1. hexagonal SiC (P6_3mc), Si substituting for C at the Si-core 30° basal Shockley partial dislocation, 4H polytype, Burgers vector 1/3⟨1-100⟩, line along ⟨11-20⟩, glide plane (0001), core structure: glide set, with its core atoms paired along the line, one defect per 12.3 Å of line: dielectric-dependent r2SCAN hybrid on r2SCAN geometries (remark: the same calculation in r2SCAN missed its lab check in Si) E_b to the dislocation (q = 0, E_b > 0 attractive) 1.44 eV